With HSE06 hybrid DFT, we obtain for an O vacancy near the Al₂O₃/4H-SiC(0001) interface (5.4 Å deep in a-Al₂O₃ on Si-face 4H-SiC (0001), interface 1, 3 Al neighbours) (remark: one site in one model; one charge is only metastable; this method missed its lab check) a +1/0 trap level above the valence band edge of 4H-SiC of -0.13 eV, a +1/0 ionization level below the CBM of 4H-SiC of 3.26 eV, a Fermi level above the amorphous Al₂O₃ VBM at which charge states +1 and 0 have equal formation energy of 1.98 eV and a separation between the amorphous Al₂O₃ conduction-band edge and the +1/0 trap level, E_C − E_t of 3.46 eV.
With r2SCAN meta-GGA, we obtain for a Zn atom (bonded to 4 O; 2.41 Å from the defect) at interstitial H (charge -1; as a hydroxyl; nearest metals Zn at 2.4 Å, Zn at 2.4 Å, Zn at 2.6 Å, Zn at 2.6 Å and Zn at 3.3 Å) in a-GaZnO (Ga:Zn = 1:5) (remark: not checked against measurements; a learned potential made the glass; it may ionize in a larger cell; metals trap two of the electrons, and in HSE06 such forms are almost never as stable as charge +1; includes a lasting rearrangement of the glass; without the cell's charged background, about 0.2 eV higher per unit of positive charge; with the core hole its sign may differ) a Zn 1s XPS binding energy shift (initial-state approximation) referenced to the mean of all Zn sites in the defect-free film of 0.26 eV and a Zn 1s binding energy shift in the initial-state approximation, relative to the same atom without the defect of -0.33 eV.
Calculations on a-InGaZnO (In:Ga:Zn = 3:1:1) with one O atom replaced by N (charge +1, as N bonded to an O, with O bonded to Zn at 1.98 Å, Ga at 2.06 Å, Zn at 2.28 Å, and N bonded to In at 2.12 Å, In at 2.19 Å, In at 2.26 Å) with r2SCAN meta-GGA (remark: a learned potential made the glass) yield an O–N distance of 1.549 Å, a maximum harmonic wavenumber ν̃_max of the defect atoms, host held fixed of 720 cm^-1, a QTAIM charge of that O atom of -0.92 e and a QTAIM charge of that N atom of -0.87 e.
With DFT (PBEsol), we obtain for In₃S₄ [Fd-3m, no. 227] (relaxed using the r2SCAN functional) a ballistic conductance per unit area across the (001) plane of 0.296 ×10¹⁵ S/m², a ballistic conductance per unit area across the (110) plane of 0.320 ×10¹⁵ S/m² and a ballistic conductance per unit area across the (111) plane of 0.330 ×10¹⁵ S/m².
Calculations on an Al_Ga-Oᵢ pair in InGaZnO₄ [P2/m, no. 10] (row-ordered Ga/Zn, charge state +1, S = 1/2, approximate Cs symmetry) with PBEsol on HSE06 geometries yield a total spin population on the Al atoms of 0.00 electrons, a total spin population on the Ga atoms of 0.00 electrons, a total spin population on the In atoms of 0.01 electrons, a total spin population on the O atoms of 0.98 electrons and a total spin population on the Zn atoms of 0.01 electrons.
Calculations on bis(tert-butylimido)bis(dimethylamido)molybdenum adsorbed on a full inhibitor layer of butylphosphonic acid (bound by BuPO3H2 → PC4H10O3* + ½ H2; 5.4 per nm²), less one molecule per cell, on bare W(110) (1.48 nm² cell, gas at 10 Pa) with transition-state theory on rev-vdW-DF2//r2SCAN+rVV10 (remark: not checked against measurements; the reference layer relaxed to a lower form; with estimated vibrations) yield a log10(equilibrium coverage) of the molecularly adsorbed species at 250 °C, as a fraction of sites and with reactions neglected of -10.9.
Calculations on Zn on Si's site in α-Si3N4 [P31c] (on the 6c site with 4 N neighbours at a mean 1.73 Å) with r2SCAN with HSE06 band edges + a polaron self-interaction correction (remark: a charge may not be stable; the host's gap may be too narrow) yield a charge-state transition level (-/2-) referenced to the VBM of 1.96 eV and a charge-state transition level (-/2-) under the CBM of 4.17 eV.
Calculations on cleavage along a (0001) plane doped with Ga at Co sites in Co [P6₃/mmc, no. 194] (4.78 Ga atoms/nm² (1 per 4 primitive surface cells), charge-neutral supercell, cleaved between atomic layers 1.98 Å apart) with DFT (PBEsol) yield a largest magnetic moment on any atom after rigid separation by 0.25 Å of 1.70 μ_B, a largest magnetic moment on any atom after rigid separation by 0.45 Å of 1.73 μ_B, a largest magnetic moment on any atom after rigid separation by 0.52 Å of 1.74 μ_B, a largest magnetic moment on any atom after rigid separation by 0.65 Å of 1.75 μ_B, a largest magnetic moment on any atom after rigid separation by 0.9 Å of 1.76 μ_B and a largest magnetic moment on any atom after rigid separation by 1.4 Å of 1.77 μ_B.
Calculations on the gas-phase reaction Mg(acac)2(NH2Me) → Mg(acac)2 + MeNH2 (acac: acetylacetonato) with PBE0-D3(BJ) (remark: not checked against measurements) yield a DH_298 (bond dissociation enthalpy) of 59.7 kJ/mol and a molar reaction entropy Δ_rS_m at 298 K and 1 bar of 141 J/(mol K).
Calculations on the Pt_Hf defect in ordered Hf₀.₅Zr₀.₅O₂ [Pc, no. 7] (spin magnetic moments of 1 and 0 μB in charge states -1 and -2, respectively, metastable in charge state -2) with HSE06 + one-dimensional multiphonon theory (remark: one vibration describes it poorly; the host also self-traps holes; other routes probably dominate; depends on where the coupling is taken; such values missed their lab check badly, and real capture can be far faster) yield a hole capture cross section by direct multiphonon emission at 300 K for the defect in charge state -2 of 3.4e-21 cm², a hole capture cross section by direct multiphonon emission at 150 K for the defect in charge state -2 of 1e-21 cm², a hole capture cross section by direct multiphonon emission at 450 K for the defect in charge state -2 of 1.8e-20 cm², a nonradiative hole capture coefficient at 300 K, direct multiphonon emission, for a centre initially in charge state -2 of 2.5e-14 cm³/s and an activation energy of the hole capture cross section near 300 K for charge state -2 of 0.08 eV.
With r2SCAN+rVV10//rev-vdW-DF2, we obtain for CH₃NH₂(a) → CH₃(a) + NH₂(a) on the ruthenium (10-15) surface (remark: the same calculation in rev-vdW-DF2 missed its lab check) an intrinsic activation energy of the surface step, from the adsorbed reactant of 1.77 eV and a transition-state energy relative to the gas-phase reactant of 0.05 eV.
Calculations on the reaction Co(CH2CHCH2)(CO)3* → Co(CH2CHCH)(CO)3* + H* on Co/Si-terminated CoSi(100) precovered with 14.1 Si per nm² (1.56 nm² cell) with r2SCAN+rVV10//rev-vdW-DF2 (remark: the same calculation in rev-vdW-DF2 missed its lab check on clean surfaces' barriers; the surface itself rearranges; the slab's lower magnetic state isn't used) yield a transition-state energy relative to the gas-phase reactant of 0.38 eV.
Calculations on the formation of SiCl₂N(C(CH₃)(NCH(CH₃)₂))(CH(CH₃)₂)* and Cl* from SiCl₃N(C(CH₃)(NCH(CH₃)₂))(CH(CH₃)₂)* on the CoSi₂(111) surface terminated by Si atoms with RPBE//rev-vdW-DF2 (remark: not checked against measurements; a lower, chelated state may have been missed) yield a ΔE_rxn (species adsorbed separately) of -0.63 eV.
With r2SCAN meta-GGA, we obtain for heavily selenium-doped GaAs (F-43m, 1.4×10²¹ dopant atoms/cm³ on 6.25% of the arsenic sites) (neutral dopants in a periodic supercell, undoped r2SCAN lattice parameters, without SOC) (remark: not checked against measurements) a height of the L valley above the bottom of the conduction band in the pure host of 0.411 eV and a change in L-valley energy upon doping, measured from the conduction band edge of 0.062 eV.
Calculations on ordered Mg₀.₅Cd₀.₅Ag [Fm-3m, no. 225] (relaxed using the r2SCAN functional) with HSE06 hybrid DFT yield a ρλ at constant λ of 9.33 ×10⁻¹⁶ Ω m².
Calculations on Br⁻ formation from gas-phase NbOBr₂⁻ by neutral loss of NbOBr with ωB97M-V//ωB97X-D3(BJ) (remark: not checked against measurements) yield a D(0 K) of 3.16 eV.
With r2SCAN+rVV10, we obtain for the reaction BH* → B* + H* (decomposition of an adsorbed fragment; the group's H moves to a surface Ge atom that is bonded to its site) bridging neighbouring atoms of two dimers in one row (Si and Si) on otherwise adsorbate-free Si₀.₅Ge₀.₅(001) 2×1 surface, epitaxially strained to Si (−2.0%) (periodic surface cell, 2.36 nm²) (remark: this method missed its lab check on barriers; one random arrangement of the alloy; the reference surface relaxed to a lower form; the surface rearranged as it relaxed) an activation energy E_a of 2.05 eV and a reverse reaction barrier of 1.43 eV.
Calculations on an ordered monolayer of the thiol C12H26S (R-SH → RS* + ½ H2, R = dodecyl) on clean Ag(111) single-crystal surface (coverage 3.97 molecules nm⁻², 2 per surface cell) with rev-vdW-DF2 (remark: not checked against measurements) yield a Φ_bare of 4.80 eV.
With ωB97M-V//ωB97X-D3(BJ), we obtain for the gas-phase dissociation HfOI2⁺ → HfOI⁺ + I (remark: not checked against measurements) a D(0 K) of 1.62 eV.
Calculations on the etch step (*O)2SiF2 + H2O(g) + H2O(g) → (*O)SiF2(OH) + *OH + H2O(g) (H2O breaking the Si-O back bond, with a second H2O as the proton's relay; once the site has reacted with 1 HF) on SiO₂(101) surface in the α-cristobalite phase with a silanol number of 4.9 OH/nm² (single silanols) (supercell cross-section 1.63 nm²) with HSE06-D3(BJ)//r2SCAN+rVV10 yield a computed gap between the highest occupied and lowest unoccupied levels of the thin slab before reaction, including surface states of 7.72 eV, an E_HOMO (slab, before reaction, vs. vacuum) of -9.16 eV, a lowest unoccupied level of the slab relative to the vacuum level before reaction of -1.44 eV, a computed electronic gap of the thin product slab (surface states included, no gas-phase products present) of 7.62 eV, a highest occupied orbital energy ε_HOMO of the slab relative to E_vac (post-step, any volatile product removed) of -8.98 eV and a bottom of the slab's unoccupied states relative to vacuum at the end of the step, with any evolved gas removed of -1.35 eV.
With r2SCAN+rVV10, we obtain for a short-circuited Ir(001)/BaTiO₃(001)/Ir(001) capacitor with a tetragonal P4mm film (17 cation planes thick, ending in TiO2, fcc Ir strained to fit the film, abrupt single-domain model, planes counted from the interface that the polarization points away from) (remark: not checked against measurements) an avg. cation Bader charge, cation plane no. 7 of 2.30 e, an avg. cation Bader charge, cation plane no. 8 of 1.56 e, an avg. cation Bader charge, cation plane no. 9 of 2.30 e, an avg. cation Bader charge, cation plane no. 10 of 1.56 e, an avg. cation Bader charge, cation plane no. 11 of 2.30 e and an avg. cation Bader charge, cation plane no. 12 of 1.56 e.
Calculations on a freestanding 1.84 nm thick membrane with (111) surface orientation, made of Al [Fm-3m, no. 225] (8 atomic layers thick, [1-21] transport direction, T = 300 K) with r2SCAN meta-GGA (remark: not checked against measurements) yield a conductance per unit width in the ballistic limit (Fermi energy shifted by -0.2 eV) of 28.5 G₀/nm, a conductance per unit width in the ballistic limit (Fermi energy shifted by -0.1 eV) of 27.9 G₀/nm, a conductance per unit width in the ballistic limit (Fermi energy shifted by +0.1 eV) of 26.9 G₀/nm and a conductance per unit width in the ballistic limit (Fermi energy shifted by +0.2 eV) of 27.7 G₀/nm.
Calculations on the reaction Sc(N(CH3)2)3* → Sc(CH3NCH2)(N(CH3)2)2* + H* on Al/Sc-terminated Al3Sc(111) with harmonic transition-state theory on optB88-vdW//rev-vdW-DF2 (remark: the same calculation in rev-vdW-DF2 missed its lab check on barriers) yield a log10 of the forward rate constant in s⁻¹ at 200 °C of 6.0, a log10 of the forward rate constant in s⁻¹ at 300 °C of 7.3, a log10 of the forward rate constant in s⁻¹ at 400 °C of 8.1, a log10 k_b (s⁻¹ per site, unit coverages) at 300 °C of 6.0 and a log10 of the reaction probability per incident gas molecule at 300 °C of 0.0.
With r2SCAN meta-GGA, we obtain for crystalline germanium (Fd-3m) doped to 1.4×10²¹ cm⁻³ with substitutional aluminum (3.12 atomic percent) (periodically repeated neutral dopants, lattice constants fixed at the undoped r2SCAN values) (remark: not checked against measurements) a computed ΔE_g from dopant-induced strain only of -0.009 eV.